* gas-phase dissociation CrO2(NEtMe)2 → CrO(NEtMe)2 + O: PBE0-D3(BJ)//ωB97X-D3(BJ) (remark: not checked against measurements; the double hybrid and the other functionals disagree) bond dissociation energy D_0 4.67 eV
* the gas-phase dissociation MoCl5(NiPr2) → MoCl5 + NiPr2: ωB97M-V//ωB97X-D3(BJ) (remark: not checked against measurements; spin-contaminated) bond dissociation energy D_0 1.08 eV
* gas-phase dissociation Sb(OH)(OiPr)2 → Sb(OiPr)2 + OH: PBE0-D3(BJ)//ωB97X-D3(BJ) (remark: not checked against measurements) bond dissociation energy D_0 3.71 eV
* the gas-phase dissociation SeMe(OSiMe3) → SeMe + OSiMe3: ωB97M-V//ωB97X-D3(BJ) (remark: not checked against measurements) bond dissociation energy D_0 2.76 eV
* gas-phase dissociation CoEt(CO)4 → Co(CO)4 + C2H5: ωB97M-V//ωB97X-D3(BJ) (remark: not checked against measurements; the double hybrid and the other functionals disagree) bond dissociation energy D_0 1.46 eV
* gas-phase dissociation Fe(chd)(CO)3 → Fe(CO)3 + chd, chd: 1,3-cyclohexadiene: B2GP-PLYP-D3(BJ)//ωB97X-D3(BJ) (remark: not checked against measurements; the double hybrid and the other functionals disagree; spin-contaminated) bond dissociation energy D_0 3.83 eV
* gas-phase dissociation MnCp(CO)(OH2) → MnCp(CO) + H2O: r2SCAN-D4//ωB97X-D3(BJ) (remark: not checked against measurements; a ground state's spin is unsure) bond dissociation energy D_0 0.21 eV
* gas-phase dissociation GaMe(OtBu) → GaMe + OtBu: CCSD(T)//ωB97X-D3(BJ) (remark: not checked against measurements) bond dissociation energy D_0 2.47 eV
* gas-phase dissociation Ru(CO)3(NCMe) → Ru(CO)2(NCMe) + CO, NCMe: acetonitrile: B2GP-PLYP-D3(BJ)//ωB97X-D3(BJ) (remark: not checked against measurements) bond dissociation energy D_0 1.57 eV